Computed values

compound, symmetry, case, functional, result
inverse Heusler Fe2CoSi, -, "neutral Si vacancy (V_Si), 32-atom supercell", r²SCAN+rVV10, density of states within about 0.4 eV of the Fermi energy 0.547 states/eV per atom; spin polarization near EF -17.60 %; net spin magnetisation per cell 45.4 μ_B; maximum local spin moment 2.861 μ_B
Y3Sc2, R-3m, "neutral Y vacancy (next to 3 Sc and 9 Y), 35-atom cell", LDA, density of states within about 0.4 eV of the Fermi energy 1.752 states/eV per atom
MgSc2Pd3, P-3m1, "(10-10) surface, 7.9 Å film", r2SCAN, surface energy per unit area 1.40 J m-2
hexagonal RbLuO2, No. 194, -, HSE06, calculated electronic band gap 5.12 eV